Calculated properties

Calculations on Ga3AlN4 in R3m with PBE yield a hole effective mass m<sub>h</sub>* harmonically averaged over directions of 0.427 mₑ.